DFT results

When a thin (110)-oriented layer of Au5Ag (slab thickness ca. 8 Å, Miller indices {210} in the underlying cubic lattice, Ni substitution at the outermost Au positions) is calculated with LDA (remark: doubtful), the N(E) within ~0.2 eV of EF is 0.937 states/eV per atom and the spin polarization near EF is -62.93 %.
When the (001) surface of InBi in P4/nmm (4.9 Å film) is calculated with revPBE (remark: doubtful), the N(E) within ~0.2 eV of EF is 0.261 states/eV per atom.
We ran rev-vdW-DF2 on a (010) slab of W3Ge2Si4 in Fmm2 (13.9 Å thick film) and found that its N(E) within ~0.2 eV of EF is 0.562 states/eV per atom.
We ran PBEsol on B2 RuAl in Pm-3m and found that its N(E) within ~0.2 eV of EF is 0.785 states/eV per atom and its average Fermi velocity is 5.629 10⁵ m/s.
When the (100) surface of Mg2Cu2SnSb in Pmn21 (6.5 Å film) is calculated with vdW-DF-cx, the N(E) within ~0.2 eV of EF is 0.495 states/eV per atom.
When a (110) slab of Hf3TiCN3 in P4mm (9.0 Å thick film) is calculated with PBE (remark: doubtful), the N(E) within ~0.2 eV of EF is 0.360 states/eV per atom.
We ran PBE on the (010) surface of CuSe2 in Pnnm (15.3 Å film) and found that its N(E) within ~0.2 eV of EF is 0.524 states/eV per atom.
When a (111) slab of cubic TiH2 (5.1 Å thick film) is calculated with PW91, the N(E) within ~0.2 eV of EF is 0.694 states/eV per atom.